Cu2CdGeTe4 (I-42m), Mg on Cu's site, in the growth that favours it most by r²SCAN+rVV10 with HSE06 band edges => defect formation energy at the valence band maximum (q = +1) 0.19 eV, defect formation energy at the valence band maximum (q = 0) 0.85 eV
Ca2TiO4 (No. 62), substitutional fluorine impurity at the oxygen site, defect on 8d at 0.16, 0.54, 0.28, under the growth conditions where it forms most easily by r²SCAN with HSE06 band edges => defect formation energy at the valence band maximum (q = +1) -3.18 eV, defect formation energy at the valence band maximum (q = 0) 1.33 eV, defect formation energy at the valence band maximum (q = -1) 6.64 eV
stannite Cu2CdSnS4 (I-42m), Ni on Sn's site, in the growth that favours it most by r²SCAN with HSE06 band edges => defect formation energy at the valence band maximum (q = +2) 0.57 eV, defect formation energy at the valence band maximum (q = 0) 1.26 eV, defect formation energy at the valence band maximum (q = -1) 1.65 eV, defect formation energy at the valence band maximum (q = -2) 2.96 eV
In2SnO5 (No. 63), substitutional thulium impurity at the indium site, in the growth regime where the defect forms most readily by r²SCAN with HSE06 band edges => defect formation energy at the valence band maximum (q = 0) 0.18 eV
La2Si2O7 (No. 12), substitutional fluorine impurity at the oxygen site, 4i site, fractional coordinates 0.36, 0, 0.71, growth regime where this defect forms most readily by r²SCAN with HSE06 band edges (remark: further charges may be stable) => defect formation energy at the valence band maximum (q = +1) -2.69 eV
Hg2As3Br (No. 15), substitutional tellurium impurity at the bromine site, in the growth regime where the defect forms most readily by r²SCAN+rVV10 with HSE06 band edges => defect formation energy at the valence band maximum (q = -1) 1.50 eV
LiMg4Os2H13 (No. 194), antisite magnesium on the lithium sublattice, reservoirs: phases into which the host would decompose by r²SCAN with HSE06 band edges (remark: further charges may be stable) => defect formation energy at the valence band maximum (q = +1) -2.83 eV, defect formation energy at the valence band maximum (q = 0) 1.36 eV
RbLiHfS3 (No. 63), sulfur vacancy, 8f site at (0, 0.38, 0.54), most favorable growth conditions for the defect by r²SCAN with HSE06 band edges (remark: further charges may be stable) => defect formation energy at the valence band maximum (q = +2) -2.49 eV
Mg4P6N12S (I-43m), As on S's site, in the growth that favours it most by r²SCAN with HSE06 band edges => defect formation energy at the valence band maximum (q = +3) -1.45 eV, defect formation energy at the valence band maximum (q = +2) -0.99 eV, defect formation energy at the valence band maximum (q = +1) -0.93 eV, defect formation energy at the valence band maximum (q = 0) 0.20 eV, defect formation energy at the valence band maximum (q = -1) 2.61 eV
1:2 ordered perovskite Ba3MgTa2O9, substitutional fluorine impurity at the oxygen site, 6i site, fractional coordinates 0.17, 0.83, 0.68, growth regime where this defect forms most readily by r²SCAN with HSE06 band edges (remark: further charges may be stable) => defect formation energy at the valence band maximum (q = +1) -3.43 eV, defect formation energy at the valence band maximum (q = 0) 0.93 eV
BiCdS2Br (No. 12), substitutional tin impurity at the bismuth site, in the growth regime where the defect forms most readily by r²SCAN with HSE06 band edges (remark: further charges may be stable) => defect formation energy at the valence band maximum (q = +1) -0.43 eV, defect formation energy at the valence band maximum (q = 0) 0.77 eV, defect formation energy at the valence band maximum (q = -1) 1.82 eV
MgZn3O4 (Pmn21), Li on Mg's site, in the growth that favours it most by r²SCAN with HSE06 band edges (remark: further charges may be stable) => defect formation energy at the valence band maximum (q = +1) 1.81 eV, defect formation energy at the valence band maximum (q = 0) 1.46 eV, defect formation energy at the valence band maximum (q = -1) 2.29 eV
CaGa2Se4 (Fddd), V on Ga's site, site 32h at 0.08 0.3 0.25, in the growth that favours it most by r²SCAN with HSE06 band edges => defect formation energy at the valence band maximum (q = -4) 12.14 eV
chalcopyrite CdSnP2, native phosphorus interstitial, in the growth regime where the defect forms most readily by r²SCAN+rVV10 with HSE06 band edges => defect formation energy at the valence band maximum (q = +3) 2.23 eV, defect formation energy at the valence band maximum (q = +2) 1.87 eV, defect formation energy at the valence band maximum (q = +1) 1.74 eV, defect formation energy at the valence band maximum (q = 0) 2.65 eV, defect formation energy at the valence band maximum (q = -1) 3.78 eV
CuBSeS (Cc), Cu vacancy, in the growth that favours it most by r²SCAN with HSE06 band edges => defect formation energy at the valence band maximum (q = 0) 0.51 eV, defect formation energy at the valence band maximum (q = -1) 0.58 eV
Ba2CaPd3O6 (No. 69), substitutional samarium impurity at the calcium site, in the growth regime where the defect forms most readily by r²SCAN with HSE06 band edges (remark: further charges may be stable) => defect formation energy at the valence band maximum (q = +1) -0.67 eV, defect formation energy at the valence band maximum (q = 0) 1.29 eV